{"compound": "low-density a-InGaZnO4 (ρ = 5.24 g/cm³)", "system": "O atom (bonded to 1 In and 2 Zn; 2.63 Å from the defect) at interstitial H (charge -1; as a hydroxyl; nearest metals In at 2.4 Å, In at 2.5 Å, Zn at 2.6 Å, Zn at 2.8 Å and Ga at 3.1 Å)", "method": "LAK on r2SCAN geometries", "remark": "such values missed their lab check; a learned potential made the glass; metals trap two of the electrons, and in HSE06 such forms are almost never as stable as charge +1; includes a lasting rearrangement of the glass", "¹⁷O C_Q [MHz]": 4.94}